First-principles data

trigonal CoPt2Ni9 (space group P-3m1), +0.5% isotropic strain within the (0001) plane
functional: PET-OMat-S (machine-learned potential)
V/N: 12 Å³/atom

C4H6N4O3Se2 (space group P-1)
functional: HSE06+D3
longest O bond length in the first coordination shell: 1.612 angstrom

cubic Cu7In (space group Fm-3m)
functional: r²SCAN
volumetric mass density: 9.154 g/cm^3
⟨dNN⟩: 2.618 angstrom
a-axis length: 7.405 angstrom
average distance from the Cu site to its 12 nearest neighbors: 2.618 angstrom

monoclinic Ni2GaSnAl (space group P21/m)
functional: r2SCAN+rVV10
E_f: -0.4 eV atom⁻¹

tetragonal SrMg4Ag5 (space group P4/mmm)
functional: r²SCAN
E_f: -0.2 eV atom⁻¹

C16H2Br2F10N4 (space group P-1)
functional: vdW-DF2
remark: doubtful
hole effective mass (harmonic mean over directions): 2.883 mₑ

Sr2PtPd3Ga4 (space group P-4m2)
functional: AM05
density of states within about 0.2 eV of the Fermi energy: 0.577 states/eV per atom

trigonal ordered Mg0.125Cd0.5Zn0.375S (space group P3m1)
functional: r²SCAN
hole effective mass (harmonic mean over directions): 0.562 mₑ

trigonal BiNb2Te3 (space group P-3m1)
functional: SCAN+rVV10
density of states within about 0.4 eV of the Fermi energy: 0.804 states/eV per atom

Na2BiSbO4 (space group C2)
functional: DFT-LDA
V/N: 14 Å³/atom

orthorhombic ordered Cd0.2Zn0.8O (space group Immm), +1.5% strain applied along the [010] axis
functional: GGA-PBEsol
theoretical energy gap: 0.2 eV

orthorhombic In3B2SbAs4 (space group Imm2), -2.4% strain applied along the [100] axis
functional: PET-OMAD-S (machine-learned potential)
energy relative to the unstrained structure: 3.043 meV atom⁻¹
uniaxial stress (tension positive): -1.722 GPa

rhombohedral Cs3Rb2CuBiSb (space group R3m)
functional: HSE
E_f: -0.4 eV atom⁻¹

TaFeCo4 (space group F-43m)
functional: HISS
density of states within about 0.2 eV of the Fermi energy: 0.264 states/eV per atom
spin polarization near EF: -0.06 %
largest atomic spin magnetic moment: 3.346 μB

orthorhombic Ir5RhCo10 (space group C222)
functional: optPBE-vdW
density of states within about 0.4 eV of the Fermi energy: 1.492 states/eV per atom
spin polarization near EF: -6.89 %
largest atomic spin magnetic moment: 1.235 μB

rhombohedral Cu3AuS2 (space group R32)
functional: r²SCAN
theoretical Eg^dir: 1.617 eV

cubic VFe3 (space group Pm-3m)
functional: DFT-LDA
remark: doubtful
density of states within about 0.2 eV of the Fermi energy: 1.330 states/eV per atom
mean magnitude of the group velocity on the Fermi surface: 2.624 10⁵ m/s
spin polarization near EF: -25.78 %
largest atomic spin magnetic moment: 1.641 μB

tetragonal Ti3MoRu3Co (space group P4mm), +2% isotropic strain within the (100) plane
functional: HSEsol
remark: doubtful
energy relative to the unstrained structure: 16.43 meV atom⁻¹
⟨σ∥⟩ (tension positive): 9.135 GPa

tetragonal TaMoRh2 (space group P4/mmm), pressurized to 2.5 GPa
functional: GGA-PBEsol
V/N: 15 Å³/atom

Li2PbGeSe4 (space group I-42m)
functional: GGA-PBEsol
Debye temperature from elastic constants: 207.7 K

Cd3Zn3SSe5 (space group P3m1)
functional: HSE
theoretical Eg^dir: 1.666 eV
hole effective mass (harmonic mean over directions): 0.402 mₑ

rhombohedral BiInSe2Te (space group R-3m)
functional: rev-vdW-DF2
E_f: -0.3 eV atom⁻¹

Fe5Al2Si (space group Fmmm)
functional: PET-OMat-S (machine-learned potential)
bulk modulus K: 173 GPa

orthorhombic AuIn2 (space group Pnma), +0.8% isotropic strain within the (100) plane
functional: r²SCAN
a-axis length: 7.450 angstrom
lattice constant b: 4.208 angstrom
lattice constant c: 8.687 angstrom
volumetric mass density: 10.41 g/cm^3
⟨dNN⟩: 2.843 angstrom
d_min(In–first shell): 2.765 angstrom
experiment: unstrained AuIn2 (Fm-3m): density 10.3 g/cm³